Formula	System	Functional	Remark	Result
AlF overlayer on Rh(100)	1.16 nm² cell	optB88-vdW//rev-vdW-DF2	not checked against measurements	mean adsorption energy per adsorbate (negative if bound) (0.9 per nm²) -3.55 eV; mean adsorption energy per adsorbate (negative if bound) (3.4 per nm²) -3.80 eV; mean adsorption energy per adsorbate (negative if bound) (6.9 per nm²) -3.80 eV; mean adsorption energy per adsorbate (negative if bound) (8.6 per nm²) -3.77 eV; mean adsorption energy per adsorbate (negative if bound) (10.3 per nm²) -3.75 eV; mean adsorption energy per adsorbate (negative if bound) (11.2 per nm²) -3.67 eV
AlCl-covered Al/Ru-terminated RuAl(110)	1.01 nm² cell	RPBE//rev-vdW-DF2	not checked against measurements	mean adsorption energy per adsorbate (negative if bound) (1.0 per nm²) -2.63 eV; mean adsorption energy per adsorbate (negative if bound) (7.9 per nm²) -2.86 eV; mean adsorption energy per adsorbate (negative if bound) (8.9 per nm²) -2.70 eV; mean adsorption energy per adsorbate (negative if bound) (9.9 per nm²) -2.54 eV; mean adsorption energy per adsorbate (negative if bound) (10.9 per nm²) -2.25 eV; mean adsorption energy per adsorbate (negative if bound) (11.8 per nm²) -2.00 eV